Computed values

| Formula | Symmetry | Case | Method | Longitudinal elastic constant c_l (input to AMSET) [GPa] |
|---|---|---|---|---|
| Na2GaAlSn4 | P21 | temperature: 900, bands: hse06, carriers: electrons, doping: 19 | strained cells' stresses (r²SCAN) | 76 |